Calculated properties

beta-Si3N4, pair made of interstitial H and a Ge-for-Si substitution, charge +1, atom: N with 1 H at 1.08 Å, 2 Si at 1.81 to 1.82 Å and 1 Ge at 1.92 Å, 1.1 Å from the defect by DFT (r2SCAN) -> ground-state partial charge on nitrogen from Bader analysis -1.95 e, N Bader charge variation ΔQ with respect to the perfect lattice 0.38 e